Computed values

When the (0001) facet of rhombohedral MoPd2 (R-3m) (20.2 Å film) is calculated with r2SCAN, the E_vac − EF is 4.2 eV.